Calculated properties

[r2SCAN+rVV10] clean (2 × 1) Ge(001) surface, band of the Ge-P stretch of PH2 bonded to Ge (one mode per cell) at the reacting site after the step PH3(g) → PH2* + H* (at the two atoms of one dimer (bare Ge and bare Ge)), slab model with a cell area of 2.6 nm² (remark: not checked against measurements; the product may have lower forms): surface-normal component of the infrared intensity per cell = 1.3 km/mol
[ωB97M-V//ωB97X-D3(BJ)] gas-phase ion-pair formation e⁻ + Nb(tBu)Cl4 → Nb(tBu)Cl3⁺ + Cl⁻ + e⁻ (remark: not checked against measurements): E_th (thermochemical, 0 K) = 6.38 eV
[DFT-HSE06] H interstitial close to the Si(111)/Si3N4 interface, depth of 0.6 Å in amorphous Si3N4 from interface 1, 1 N neighbor(s) in charge state +1, 1 Si neighbor(s) in charge state -1 (remark: one site in one model): total spin magnetic moment (q = -1) = 0.00 μ_B, nearest-neighbor distance of the H atom, to Si, charge state -1 = 1.544 angstrom, IAO charge of the H atom, charge state -1 = -0.21 e
[DFT-PBEsol] a (100) superlattice of anatase TiO2 and SiO2, 3 and 1 cation planes in turn, stress-free, space group Pmma, the ideal anatase cell's axes, single domain at 0 K and fixed strain (remark: the same calculation in r2SCAN+rVV10 missed its lab check): effective dielectric permittivity across the layers for a field swing of ±1 MV/cm = 32.3, induced polarization perpendicular to the layers at E = 1 MV/cm = 2.77 μC/cm2, volumetric energy density on charging to 1 MV cm⁻¹ perpendicular to the layer planes = 1.38 J/cm³
[DFT-r2SCAN] Ru (ruthenium) in P63/mmc, ordered substitutional alloy with As occupying 1/16 of the Ru sites, Ru15As (P-6m2), uncharged cell, stretched in the [0001] direction with all other strains free to relax (remark: run without spin, though a magnetic state lies lower at the highest stress): tensile stress (true) at 11.1% extension = 33.8 GPa, tensile stress (true) at 12.5% extension = 32.9 GPa, tensile stress (true) at 15% extension = 31.4 GPa
[rev-vdW-DF2 with HSE06 band edges] GaAl3P4 in P-43m, Na_i, ordered alloy, chemical potentials referenced to the elemental phases (remark: a lower state may be missing; not checked against measurements): formation energy for E_F in the middle of the band gap = 1.20 eV, equilibrium charge state for a mid-gap Fermi level = 1 e
[PBEsol on rescaled r2SCAN geometries] ScAl in Pm-3m, free-standing (111) slab, 1.07 nm thick,, 11 atomic layers thick, Al-terminated top and bottom, current in the [1-21] direction at 300 K (remark: not checked against measurements): ballistic conductance per unit width G/W = 4.76 G₀/nm, ballistic electrical conductance divided by cross-section area = 0.347 ×10¹⁵ S/m², ballistic conductance per area normalized to the bulk value = 0.921, ratio of electrical conductivity to that of the bulk for a common constant relaxation time = 0.550
[HSE06-D3(BJ)//r2SCAN+rVV10] Si(110) with a monolayer of H (one on each outermost Si atom), etch step (*Si)(*SiH)2Si• + CHF3(g) → (*Si)(*SiH)2SiF + CHF2(g) (the dangling bond taking F from CHF3), lateral cell size: 1.25 nm² (remark: its k-points omit Γ, so the gap may be too wide): calculated gap between the highest occupied and lowest unoccupied levels of the thin slab before reaction, including surface states = 1.57 eV, slab HOMO energy vs. vacuum before the reaction step = -5.28 eV, lowest unoccupied level of the slab relative to the vacuum level before reaction = -3.71 eV, calculated electronic band gap of the thin slab in the transition structure, with surface states included = 1.14 eV, calculated thin-slab band gap including surface states after the reaction step and removal of any gaseous product = 2.51 eV, vacuum-aligned highest occupied level of the product slab, free of gaseous products = -5.69 eV
[r2SCAN+rVV10//rev-vdW-DF2] dissociation of adsorbed CH3CH2CHCH2 into adsorbed CH3CHCHCH2 and H on Rh(100) (remark: not checked against measurements): reaction energy relative to isolated adsorbed species, without coadsorbate interactions = -0.61 eV
[HSE06 on r2SCAN geometries] amorphous In-Ga oxide (In:Ga = 1:2), H atom (neighbours Ga at 1.57 Å (which has 3 O), In at 2.18 Å (3 O); nearest O at 2.73 and 2.74 Å) at an O vacancy holding one H (charge -1; as H on metal; the missing O was bonded to 1 In and 2 Ga; nearest metals Ga at 1.8 Å, In at 2.1 Å, Ga at 2.4 Å, In at 3.0 Å and Ga at 3.6 Å) (remark: such values missed their lab check, which had only other elements; a learned potential made the glass; it may ionize in a larger cell; metals trap two of the electrons, and in HSE06 such forms are almost never as stable as charge +1): quadrupolar coupling C_Q(²H) = 0.075 MHz, electric field gradient asymmetry parameter = 0.18
[r2SCAN on r2SCAN+rVV10 geometries] a-SiO2 (4.1 OH/nm²), O atom (in CH5OSi; bonded to H and Si; accepting an H bond from O) of the adsorbed product of the step O-SiHMe(OEt)* + H2O → O-SiHMe(OH)* + EtOH (earlier: SiHMe(OEt)2 binds at O-H and loses OEt as EtOH), θ = 0.69 nm⁻² (remark: one small patch, and a learned potential made the glass; the surface is metastable, as it has a lower form; the product may have lower forms): ground-state partial charge on O from Bader analysis = -1.45 e, atoms-in-molecules (AIM) charge on O with the core vacancy present and its charge counted = -0.94 e, ΔN_Bader of the adsorbate (core-hole state minus ground state, overestimates charge transfer) = 0.13
[HSE06-D3(BJ) on r2SCAN+rVV10 geometries] one O2 molecule on unsupported monolayer 1H-MoS2 with a double S vacancy spanning both faces at the shortest possible distance, dissociatively chemisorbed (remark: one such state, which may not be the lowest): calculated HOMO–LUMO gap at the Γ point in a periodic sheet of 79 atoms = 2.07 eV
[RPBE on r2SCAN geometries] MoC in P-6m2, Au on C's site, rich limits set by the pure elements or spontaneous vacancies, ignoring other compounds (remark: not checked against measurements): heat of solution of bulk gold at the Mo-rich limit = 7.96 eV, heat of solution of bulk gold at the C-rich limit = 8.33 eV
[r2SCAN on HSE06 geometries] monoclinic HfO2 in P21/c, In on Hf's site next to Nb on Hf's site, charge +1, spin 1/2, about C1 symmetry, nucleus: O with 3 Hf at 2.04 to 2.19 Å, 2.71 Å from the atom with the most spin (remark: in a test radical the isotropic part was over 25% off the all-electron value): isotropic hyperfine interaction with the oxygen-17 nucleus = -14.0 MHz, A_dip(¹⁷O) (A∥ = A_iso + 2A_dip) = -13.0 MHz
[r2SCAN+rVV10] hydroxylated α-Al2O3(0001), with 15.3 bridging OH per nm², band of the bend of OH bonded to two Al (mixed with the rock of CH3 bonded to Si; the 3rd highest in wavenumber of 3 such; 3 modes per cell) at the reacting site before the step O-SiMe3* + AlMe3 → O-AlMe2* + SiMe4 (earlier: SiMe3(NMe2) binds at O-H and loses NMe2 as HNMe2), 1.4 nm² cell: relative contribution of the named vibration to the band = 54 %
[r2SCAN on HSE06 geometries] diamond (carbon), Be_C-Be_C complex, charge +1, spin 1/2, about Cs symmetry, nucleus: C with 4 C at 1.54 Å, 2.45 Å from the atom with the most spin, mean of 2 alike (remark: in a test radical the isotropic part was over 25% off the all-electron value): ¹³C Fermi contact term a = 15.1 MHz, axial component b of the carbon-13 hyperfine tensor (A∥ = a + 2b) = 4.39 MHz
[HSE06 (partly with r2SCAN force constants) + T-matrix and Boltzmann transport] 4H-silicon carbide in P63mc, Li_C, 4H polytype, C k site, charge state +1, off-site Li resembling an interstitial-vacancy pair, free-carrier scattering neglected, directionally averaged (remark: the same calculation in r2SCAN missed its lab check on dopants that give free carriers; the defect's scattering is probably a little low; rough, as it's largely extrapolated to long waves; from a small supercell, whose images affect the defect strongly): lattice thermal conductivity at 300 K for a defect concentration of 1 × 10²¹ cm⁻³ = 54.7 W/(m·K)
[DFT-r2SCAN] amorphous In2O3, O atom (of a hydroxyl; neighbours In at 2.19 Å (which has 6 O), In at 2.27 Å (6 O), In at 2.29 Å (5 O); H at 0.973 Å; 0.97 Å from the defect) at interstitial H (charge -1; as a hydroxyl; nearest metals In at 2.6 Å, In at 2.7 Å, In at 2.7 Å, In at 2.9 Å and In at 3.5 Å) (remark: not checked against measurements; a learned potential made the glass; it may ionize in a larger cell; metals trap two of the electrons, and in HSE06 such forms are almost never as stable as charge +1; includes a lasting rearrangement of the glass; without the cell's charged background, about 0.2 eV higher per unit of positive charge; with the core hole its sign may differ): initial-state O 1s binding energy relative to the average for oxygen in the defect-free film = 1.13 eV, initial-state ΔBE(O 1s) vs. the same atom without the defect = 0.50 eV
[DFT-r2SCAN] CdS (cadmium sulfide) in P63mc, wurtzite, (10-10)[-12-10] shear, all other stress components relaxed: E_strain at shear strain γ = 21% = 49.3 meV/atom, E_strain at shear strain γ = 24.5% = 63.7 meV/atom, E_strain at shear strain γ = 26.3% = 71.4 meV/atom, E_strain at shear strain γ = 28% = 78.3 meV/atom, E_strain at shear strain γ = 29.8% = 85.4 meV/atom, E_strain at shear strain γ = 31.5% = 92.3 meV/atom
[r2SCAN+rVV10] antiparallel bilayer of CdI2-type ZnBr2 on SnSe2 sliding from AbC AcB to AbC BaC stacking, stacking listed bottom to top, anions in uppercase, layers strained to a common in-plane lattice constant (remark: not checked against measurements): lattice constant = 3.778 angstrom, SnSe2 layer strain (biaxial) = -0.98 %, biaxial strain of the CdI2-type ZnBr2 layer = 1.46 %, electrostatic potential step change (top − bottom, in vacuum) = -11.0 mV, out-of-plane 2D switchable polarisation (magnitude of ΔP_z/2) = 0.049 pC/m, interlayer binding energy per area in AbC AcB stacking = 13.72 meV Å⁻²
[rev-vdW-DF2] SiH3Cl on the N(CH3)2-modified NbSi2(10-12) slab (silicon termination, initial N(CH3)2 surface density 3.9 per nm²), periodic surface cell of 1.53 square nanometres (remark: an adsorbed state may be short-lived): Si–H bond length in the adsorbate = 1.49 angstrom, Si–Cl bond length in the adsorbate = 2.08 angstrom
[r2SCAN+rVV10] antipolar orthorhombic (Pbca) ZrO2 with Ga on 6.25% of the cation sites and compensating vacancies on 1.56% of the O sites, clamped to the polar phase's (001) plane at -1% biaxial strain, in its own lowest orientation, one quasi-random Zr30Ga2O63 cell: mean q_B(Ga) = 2.00 e, mean q_B(Zr) = 2.69 e, mean q_B(O) = -1.34 e
[DFT-r2SCAN] HfC (hafnium carbide) in Fm-3m, Ga in solid solution, rich limits from the elemental reference phases or the onset of spontaneous vacancy formation, neglecting secondary compound phases (remark: not checked against measurements): activation energy for interstitial diffusion at equilibrium under Hf-rich conditions, referenced to the most stable site = 6.19 eV, activation energy for interstitial diffusion at equilibrium under C-rich conditions, referenced to the most stable site = 5.11 eV
[r2SCAN+rVV10] pristine β-Si3N4(10-10), C atom (in C6H17HfN3; bonded to 3 H and N; 3.3 Å above the adsorbate-free surface's top heavy atom; one of 2 alike) of reacted Hf(NMe2)4 (split into C6H17HfN3 (on N and Si), H (on N) and C2H6N (on Si)), θ = 0.76 nm⁻² (remark: other products may be lower): C-H bond length (min) = 1.09 angstrom, maximum C–H bond length = 1.10 angstrom, carbon–nitrogen bond length = 1.45 angstrom
[ωB97M-V/SMD//B3LYP-D4] aqueous cleavage of the Si-Sb bond of SiH2(OH)-SbH2 (a cluster model of antimony-doped silicon) by HF2⁻ with NH4⁺, explicit solvation by 3 extra waters, 1 molar etchant in preassociated form, associative channel (remark: this method missed its lab check): largest free energy barrier at 25 °C measured from the reactants or any preceding minimum = 48.7 kJ mol⁻¹, log10(k_Eyring/s⁻¹) per bond at 25 °C with 1 mol/L pre-associated etchant = 4.3
[PBEsol on HSE06 geometries] wurtzite gallium nitride in P63mc, Zn_Ga-Mn_Ga complex, charge 0, spin 3/2, about Cs symmetry, nucleus: Ga with 4 N at 1.91 to 2.00 Å, 3.2 Å from the atom with the most spin, mean of 2 alike: C_Q(⁶⁹Ga) = 16.0 MHz, atomic spin population (Voronoi partitioning) = 0.013 electrons
[ωB97X-D3(BJ)] the gas-phase oxidative addition CoH(PF3)3 + SiH2Cl2 → CoH2(SiHCl2)(PF3)3: charge on the cobalt centre in the product by Hirshfeld partitioning = -0.26 e
[r2SCAN+rVV10] non-crystalline GeSe2, one CO molecule, one amorphous cell, at the diffusion path's bottleneck, nearest atom 2.44 Å from its center in the gas-free matrix, minimum penetrant–matrix distance O–Se 2.87 Å (remark: not checked against measurements; a learned potential made the glass; what the saddle joins is unconfirmed; the top is approximate, as no saddle converged): permeation barrier (highest point on the lowest-barrier path through the glass, relative to the free gas) = 0.35 eV, migration barrier from the lowest-energy site to the highest saddle point on the most favorable path through the glass = 0.60 eV, permeation-barrier zero-point correction ΔE_ZPE = 0.04 eV
[r2SCAN+rVV10] Pca2₁ Hf0.5Zr0.5O2 with 6.25% Sn on the cation sites, (111) film, -2% biaxial strain, Hf15Zr15Sn2O64 SQS cell, homogeneous polarization switching via Pbcm with O crossing the cation planes: mean anion–cation relative displacement = 0.664 angstrom, Z* of an anion averaged over its travel = -2.04 e
[r2SCAN ΔSCF on r2SCAN+rVV10 geometries] amorphous Ta2O5 with 4.7 OH per nm², C atom (in C3H9Si; bonded to 3 H and Si; one of 3 alike) of reacted SiMe3Cl (split into C3H9Si (on O) and Cl (with no bond to the surface)), coverage 0.79 per nm² (remark: not checked against measurements; one small patch, and a learned potential made the glass; the surface is metastable, as it has a lower form; other products may be lower): C 1s XPS chemical shift vs. C bonded to 3 H and one Si in gas-phase TMCS = -1.95 eV, initial state contribution to the C 1s XPS shift relative to C bonded to 3 H and Si in SiMe3Cl vapour = -0.93 eV, core-hole screening contribution to the carbon 1s shift relative to C bonded to 3 H and Si in gaseous Me3SiCl = -1.02 eV
[DFT-r2SCAN] ZnO (zinc oxide) in P63mc, wurtzite-type, uniaxial deformation normal to (0001) without Poisson relaxation (remark: on a k-mesh that may miss the band edges): calculated band gap at 13.5% tensile strain = 0.77 eV, calculated band gap at 15% tensile strain = 0.76 eV, calculated band gap at 18% tensile strain = 0.99 eV
[PBE0-D3(BJ)//ωB97X-D3(BJ)] gas-phase dissociation TeCl(OSiMe3) → Te(OSiMe3) + Cl (remark: not checked against measurements): bond cleavage energy at 0 K = 2.74 eV